Formula; Symmetry; Method; Remark; Formation energy referenced to the I4/mcm phases of Ta2Si and Ta2Co [meV per atom]
CoTa4Si; I422, #97; DFT-LDA; doubtful: it includes the strain energy of another functional's geometry; -28.41